compound; symmetry; case; method; calculated E_gap [eV]
VTe; No. 63; +2.4% uniaxial strain along [100]; r2SCAN; 0.00